Ta3NbO10 [No. 6] by PBE0@PBE → computed lowest direct bandgap 5.024 eV